DFT results

* Cu4Ca2Te3Se (Cm): SevenNet-l3i5+D3(BJ) (machine-learned potential) (remark: without LO-TO splitting) highest zone-center phonon frequency 209 cm-1
* AlV (P2_1/m): PET-OMAD-S (machine-learned potential) (remark: without LO-TO splitting) highest zone-center phonon frequency 375 cm-1
* Br3F (Cmc2_1): DFT-LDA (remark: without LO-TO splitting) highest zone-center phonon frequency 369 cm-1
* Ga3BNP3 (Cm), with the lattice vectors of Ga3BNAs3: MACE-MPA-0 (machine-learned potential) (remark: without LO-TO splitting) highest zone-center phonon frequency 630 cm-1
* W2Pd2TiHf (Imm2): DFT (PBEsol) (remark: without LO-TO splitting) highest zone-center phonon frequency 298 cm-1
* Ni5Ti (Cmmm): DFT (PBEsol) (remark: without LO-TO splitting) highest zone-center phonon frequency 282 cm-1
* CdZn2PbSe2Te2 (Cm): DFT (PBEsol) (remark: without LO-TO splitting) highest zone-center phonon frequency 227 cm-1
* InZr3 (Pm-3n): PET-OMAD-S (machine-learned potential) (remark: without LO-TO splitting) highest zone-center phonon frequency 202 cm-1
* Zn3CdO4 (P3m1): DFT (PBEsol) (remark: without LO-TO splitting) highest zone-center phonon frequency 565 cm-1
* NbMn4Pb (F-43m): MACE-MPA-0 (machine-learned potential) (remark: without LO-TO splitting) highest zone-center phonon frequency 192 cm-1
* R-niobia, -2% uniaxial strain parallel to [001]: hybrid DFT (HSE06) (remark: without LO-TO splitting) highest zone-center phonon frequency 833 cm-1; vs experimental value: unstrained Nb2O5 (N, C2/m): highest zone-centre phonon 995 cm⁻¹ (298 K)
* Be2LiNaAs2 (P-3m1): DFT (PBEsol) (remark: without LO-TO splitting) highest zone-center phonon frequency 598 cm-1
* Pd2TiLa (P4/mmm): MACE-MPA-0 (machine-learned potential) (remark: without LO-TO splitting) highest zone-center phonon frequency 179 cm-1
* ZrHfS4 (P2/m), -3% [010] uniaxial strain, lateral dimensions fixed: SevenNet-0+D3(BJ) (machine-learned potential) (remark: without LO-TO splitting) highest zone-center phonon frequency 348 cm-1
* Cd5SeTe4 (R3m): DFT (r2SCAN) (remark: without LO-TO splitting) highest zone-center phonon frequency 183 cm-1
* tantalum(II) oxide (TaO) (R-3m): MACE-MPA-0 (machine-learned potential) (remark: without LO-TO splitting) highest zone-center phonon frequency 322 cm-1
* Zn4BeS5 (I-4m2), +2.4% (001) biaxial strain: HISS (remark: without LO-TO splitting) highest zone-center phonon frequency 560 cm-1
* L10 PtV, -1% uniaxial strain parallel to [001]: hybrid DFT (HSE06) (remark: without LO-TO splitting) highest zone-center phonon frequency 247 cm-1
* SiSTe (R-3m), -1.5% (0001) biaxial strain: HSE06+D3(BJ) (remark: without LO-TO splitting) highest zone-center phonon frequency 466 cm-1
* Al2Co3Ti (P4/mmm): DFT (r2SCAN) (remark: doubtful; without LO-TO splitting) highest zone-center phonon frequency 387 cm-1
* CdLiAgSiS4 (I-4): hybrid DFT (HSE06) (remark: without LO-TO splitting) highest zone-center phonon frequency 525 cm-1
* caesium hexafluoroosmate(V) (CsOsF6) (R-3m), +3.6% shear deformation between [1-100] and [11-20]: MACE-MPA-0 (machine-learned potential) (remark: without LO-TO splitting) highest zone-center phonon frequency 637 cm-1
* CdFeCs2C6N6 (Fm-3m), at 4 GPa: DFT (PBEsol) (remark: without LO-TO splitting) highest zone-center phonon frequency 2233 cm-1
* TiMoSe2Te2 (P2/m), with the lattice vectors of HfTiSe2Te2: rVV10 (remark: without LO-TO splitting) highest zone-center phonon frequency 233 cm-1